First-principles data

the aqueous reaction H3PO4 + GeH2(GeH3)2 → P(O)(OH)2(OGeH2GeH3) + GeH4, undissociated molecules at 1 mol/L in pure water, no explicit solvent / ωB97M-V/C-PCM//B3LYP-D4 (remark: checked against only a few measurements) / free-energy change ΔG from reactants to products at 25 °C 5.0 kJ/mol
B2 RhBe, after r2SCAN structural relaxation / LAK + Boltzmann transport with a constant mean free path (remark: not checked against measurements) / transverse orbital magnetoresistance ratio averaged over three axes for field times mean free path of 100 T nm 0.21 % / transverse orbital magnetoresistance ratio averaged over three axes for field times mean free path of 1000 T nm 9.7 % / orbital Δρ∥/ρ0 averaged over three axes at Bℓ = 100 T·nm 0.050 % / orbital Δρ∥/ρ0 averaged over three axes at Bℓ = 1000 T·nm 1.7 %
one He atom on free-standing monolayer h-BN with a four-atom hole (one N and its three neighbours) whose 6 rim atoms each carry one H, bound by physisorption / r2SCAN+rVV10 / out-of-plane distance from the sheet's midplane 2.29 Å / lateral distance from the defect center 0.93 Å / AIM atomic charge q(He) -0.01 e / minimum He(guest)–H(sheet) distance 2.56 Å / minimum He(guest)–N(sheet) distance 3.33 Å / largest sheet-atom displacement 0.02 Å
cubic Ni2HfGa (Fm-3m, #225), after r2SCAN structural relaxation / PBEsol + Boltzmann transport with a constant mean free path (remark: not checked against measurements) / transverse orbital magnetoresistance ratio averaged over three axes for field times mean free path of 100 T nm 1.4 % / transverse orbital magnetoresistance ratio averaged over three axes for field times mean free path of 1000 T nm 41 % / orbital Δρ∥/ρ0 averaged over three axes at Bℓ = 100 T·nm 0.94 % / orbital Δρ∥/ρ0 averaged over three axes at Bℓ = 1000 T·nm 15 %
gas-phase reaction MoO2Br2 + SiH3OH → MoO(OSiH3)(OH)Br2, second reactant: a molecular model of a lone silanol, in its smallest model; surface modeled: silica / ωB97M-V//ωB97X-D3(BJ) (remark: not checked against measurements) / Δ‡H at 298 K (singlet PES, referenced to separated reactants) 66.4 kJ/mol
benzaldehyde adsorbed on bare monoclinic WO3(001), molecularly adsorbed at 0.92 per nm² / RPBE-D3//r2SCAN+rVV10 / adsorption energy (negative if bound) -0.93 eV
otherwise hydrogen-terminated Si(110) surface, band of the symmetric stretch of H bonded to two Si (one mode per cell) at the reacting site after the step Si2H5* → SiH* + SiH4(g) (at two bonded surface atoms (Si-Si2H5 and Si-H)), supercell cross-section 1.3 nm² / DFT-PBEsol (remark: not checked against measurements; the product may have lower forms; rough, from few k-points) / in-plane infrared intensity Ix + Iy per cell 150 km/mol
hydrogenated amorphous silicon carbonitride (SiCN:H) with 21% H (modelled as Si46N32C26H28), reaction Si-N + NH3 → Si-NH2 + H-N of one molecule with one Si-N bond, at one 1.86 Å bond picked as typical, with the attacked Si bonded to 2 N and 2 C, and the leaving N to 3 Si at angles of 117° and 128° to the bond / r2SCAN+rVV10 (remark: the glass is a bond-switching model; this glass's gap and easiest reactions may be those of defects; a higher saddle may lie on the way; counted from a lower form of the glass) / zero-point energy (ZPE) contribution to the transition state energy, referenced to the isolated molecule and the empty glass 0.13 eV
electron-attachment-induced fragmentation of vapor-phase GaH(PH3) into Ga(PH3)⁻ and neutral H / B2GP-PLYP-D3(BJ)//ωB97X-D3(BJ) (remark: not checked against measurements) / thermodynamic energy threshold E_thr at 0 K 2.47 eV
hydroxylated SiO2(101) in the α-cristobalite phase with 4.9 single (Q³) silanol sites per nm², reaction O-[C3H9Si]* + MoO2Cl2 → O-MoOCl2(O[C3H9Si])* at a full inhibitor layer of (dimethylamino)trimethylsilane (bound by SiMe3(NMe2) + H* → SiC3H9* + C2H7N; 2.5 per nm²), A = 1.63 nm², P = 10 Pa / transition-state theory on optB88-vdW//r2SCAN+rVV10 (remark: not checked against measurements; with estimated vibrations) / log k (base 10, k in s⁻¹) for the surface reaction from the adsorbed state at 400 °C -3.0
sp²-bonded a-BN, one Kr atom / r2SCAN+rVV10 (remark: not checked against measurements; the glass is a bond-switching model) / solution energy E_sol at the lowest-energy site (gas-phase reference, negative = bound, median over 5 simulation cells) -0.27 eV / solution energy E_sol including ZPE at the lowest-energy site (vs. the free gas, negative = bound, median of 5 cells) -0.25 eV
nitrogen substituting for oxygen in amorphous indium gallium zinc oxide (In:Ga:Zn = 1:1:2), at the oxygen site bound to gallium at 1.84 and 1.88 Å and to zinc at 1.97 Å before defect formation / DFT-r2SCAN (remark: a learned potential made the glass; not checked against measurements, and a related check on crystals missed; a single hole may be bound too weakly; one site in one model; includes a lasting rearrangement of the glass) / U_eff 0.21 eV
intact Zn–O bond near the amorphous SiO2/amorphous InGaZnO4 interface, 0.6 Å into the amorphous SiO2 from interface 1, total charge 0, reaction: Zn-O + H2O → Zn-OH + H-O / r2SCAN+rVV10 + transition-state theory with a kT/h prefactor (remark: one path at one site in one model; the bonds that change differ from those named; not checked against measurements) / lg(kf/s⁻¹), ZPE-corrected, at 125 °C -10.7 / lg(kf/s⁻¹), ZPE-corrected, at 400 °C -0.8 / log10(k_rev/s⁻¹) with zero-point energy correction at 125 °C 10.2 / log10(k_rev/s⁻¹) with zero-point energy correction at 400 °C 11.5
beta-Ga2O3 (C2/m), Cr on Ga's site, in its lowest form at each charge / DFT-HSE06 (remark: the supercell may bias an open shell's anisotropy; not checked against measurements) / (+1/0) charge transition level above the VBM at -1.5% hydrostatic volume change 1.243 eV / (+1/0) charge transition level above the VBM at +1.5% hydrostatic volume change 1.161 eV / (+1/0) charge transition level above the VBM at -2% biaxial strain in the (001) plane 1.300 eV / (+1/0) charge transition level above the VBM at +2% biaxial strain in the (001) plane 1.010 eV / defect level E(+1/0) − Ev, uniaxially stressed along [100] to -1% strain 1.225 eV / defect level E(+1/0) − Ev, uniaxially stressed along [100] to +1% strain 1.177 eV
GaN(0001) fully covered by OH and H2O in a 3:1 ratio, one per top Ga site, aniline adsorbed, simulation cell cross-section 1.05 nm² / r2SCAN+rVV10 (remark: the polar slab has an unscreened field; the slab has a lower form) / minimum interatomic distance between N of the adsorbed molecule and H of the substrate surface 1.82 Å / minimum interatomic distance between H of the adsorbed molecule and O of the substrate surface 2.10 Å / total Bader charge of the adsorbed molecule 0.06 e
orthorhombic TaNiP2 (Pnma, #62), DFT-r2SCAN optimised structure, b0 < a0 < c0 / r2SCAN + Boltzmann transport with a constant mean free path (remark: this method missed its lab check) / ordinary low-field Hall coefficient RH for B ∥ a at 295 K (negative for electrons) 12.3 ×10⁻¹⁰ m³/C / ordinary Hall coefficient for B ∥ b and ωcτ ≪ 1 at 295 K (RH < 0 for electrons) 3.58 ×10⁻¹⁰ m³/C / low-field ordinary RH (295 K, H ∥ c) 2.53 ×10⁻¹⁰ m³/C / orientationally averaged weak-field ordinary Hall coefficient at 295 K 6.13 ×10⁻¹⁰ m³/C
hcp Co (P63/mmc), Pd on Co's site / RPBE (remark: this method missed its lab check) / relaxation volume ΔV_rel 5.5 Å3 / strain derivative of the formation energy under tensile biaxial strain in the (001) plane -105 meV/% / strain coefficient of the formation energy for uniaxial stress along [100], tension positive -30 meV/%
Ge(100) slab with F surface coverage of 9.4 atoms per square nanometre, built from the bare p(2×2) surface with buckled dimers, 1.28 nm^2 surface supercell / r2SCAN+rVV10 (remark: a rebuilt layer, which a real surface needn't reach; from a provisional projection) / initial mean ICOHP of intact Ge–Ge backbonds, surface Ge later bonded to 1 added F -4.86 eV / ⟨ICOHP⟩ of intact Ge–Ge backbonds, after modification, surface Ge with 1 added F -5.18 eV
dissociative electron ionisation of isolated Zn(NCO) (products: Zn, NCO⁺, 2 e⁻) / B2GP-PLYP-D3(BJ)//ωB97X-D3(BJ) (remark: not checked against measurements) / thermodynamic energy threshold E_thr at 0 K 13.78 eV
decomposition of surface-bound cyclo[C(CH(CH3)2)CHCC(CH3)(O)CHCH] to adsorbed cyclo[C(CH(CH2)(CH3))CHCC(CH3)(O)CHCH] and adsorbed H over Ru(10-15) / rev-vdW-DF2 (remark: this method missed its lab check) / intrinsic activation energy of the surface step, from the adsorbed reactant 0.34 eV
single Cu adatom on bare bixbyite In2O3(111), no reaction with the surface / DFT-PBEsol (remark: the same calculation in r2SCAN+rVV10 missed its lab check) / energy released on adsorbing a free atom from vacuum (positive if exothermic) 3.03 eV
amorphous phase of Hf2Si2O5N2, reaction Si-N + NH3 → Si-NH2 + H-N of one molecule with one Si-N bond, for one typical Si–N bond of length 1.7 Å, Si bound to 2 O and 2 N, departing N bound to 3 Si, Si–N–Si angles of 122° and 123° to this bond / PBE0-D3(BJ) on r2SCAN+rVV10 geometries (remark: barely checked against measurements; a learned potential made the glass; other bonds change too; probably about 0.2 eV too low, to judge by coupled cluster on molecules; the search is unsure in glasses with a metal; includes the molecule's move from another atom, where it may react more easily; the attacked bond doesn't fully break; a higher saddle may lie on the way) / activation energy relative to the molecule's lowest-energy state next to the bond 3.62 eV
a-InGaZnO (In:Ga:Zn = 1:3:2), O atom (of a hydroxyl; neighbours Ga at 1.92 Å (which has 5 O), In at 2.18 Å (5 O); H at 0.980 Å; 0.98 Å from the defect) at interstitial H (charge +1; as a hydroxyl; nearest metals Ga at 2.5 Å, In at 2.6 Å, Zn at 2.7 Å, Ga at 2.9 Å and Ga at 3.3 Å) / DFT-r2SCAN (remark: not checked against measurements; a learned potential made the glass; without the cell's charged background, about 0.2 eV higher per unit of positive charge; with the core hole its sign may differ) / initial-state ΔBE(O 1s) vs. the O mean in the defect-free film 0.56 eV / initial-state oxygen 1s core-electron binding energy minus that of the same atom without the defect 1.45 eV
gaseous SiH2(NHMe2)⁻, doublet, in loosely held pieces, anion of: (dimethylamine)dihydridosilicon / ωB97X-D3(BJ) (remark: the ion is at best metastable) / Hirshfeld partial charge on silicon -0.49 e / Si Hirshfeld spin population 0.90
gas-phase reaction Pt(allyl)2 → Pt(allyl) + allyl / a collision-limit estimate on ωB97M-V//PBE0-D3(BJ) (remark: not checked against measurements) / log10(k∞,max/s⁻¹) at 200 °C -22.5 / log10(k∞,max/s⁻¹) at 300 °C -14.9 / log10(k∞,max/s⁻¹) at 400 °C -9.6
Hf0.5Zr0.5O2 in the monoclinic P21/c phase, Nb substituting on 6.25% of cation sites and N on 3.12% of anion sites, zero stress, one Hf15Zr15Nb2O62N2 special quasirandom structure (SQS) / r2SCAN+rVV10 / β angle 99.3 deg / volume per cation site 34.58 Å3
an O vacancy in a stack of amorphous Al2O3 between Pt(111) electrodes, 2.3 Å from the electrode's outer plane at interface 1, at a site bonded to 2 Al + 1 Pt, 9.9×10¹³ per cm² / LAK (remark: one site in one model; only metastable here; run without spin; not checked against measurements) / defect formation energy at the electrode Fermi level, referenced to O2 molecules 3.44 eV / gettering energy of this site's O into interior interstitial sites of the electrode (negative = favorable) 4.32 eV / interface segregation energy of O from this site, nearer interface (negative if favourable) 2.52 eV
bare copper(111), H2 adsorbed on a full inhibitor layer of ethanethiol (bound by EtSH → C2H5S* + ½ H2; 6.1 per nm²), simulation cell cross-section 1.48 nm² / RPBE//r2SCAN+rVV10 (remark: r2SCAN+rVV10 missed its lab check on layers' densities and losses) / adsorption energy for molecular (undissociated) adsorption, negative if favorable 0.01 eV
rhombohedral RbGa7 (R-3m, #166), after r2SCAN structural relaxation / DFT-HSE06 / a-axis ρ₀λ figure of merit in the constant-mean-free-path approximation 36.1 ×10⁻¹⁶ Ω m² / ρ₀λ product along c (constant mean free path approximation) 242 ×10⁻¹⁶ Ω m² / resistivity-mean free path product ρλ in the constant-λ approximation (from the orientationally averaged conductivity) 50.4 ×10⁻¹⁶ Ω m²
electron-attachment-induced fragmentation of vapor-phase OsOF3 into OsF3⁻ and neutral O / ωB97M-V//ωB97X-D3(BJ) (remark: not checked against measurements) / thermodynamic energy threshold E_thr at 0 K 2.49 eV
tetragonal polymorph of Hf0.5Zr0.5O2 (P42/nmc), on a (101) polar-phase template at -2% epitaxial strain, in its own energetically favored orientation, one Hf16Zr16O64 quasirandom configuration / DFT (LDA) (remark: not checked against measurements) / calculated VBM–CBM gap 4.14 eV
Si0.5Ge0.5(100)-(2×1):H (1 H per dimer atom), reaction Ge-H* + SiMe3(NMe2) → Ge-SiMe3* + HNMe2 (SiMe3(NMe2) = (dimethylamino)trimethylsilane), simulation cell cross-section 1.22 nm² / rev-vdW-DF2//r2SCAN+rVV10 (remark: not checked against measurements; one random arrangement of the alloy) / reaction energy from the separated reactants to the adsorbed products -0.42 eV / reaction energy from the separated reactants to the separated products -0.12 eV / desorption energy E_des of the gas-phase product 0.30 eV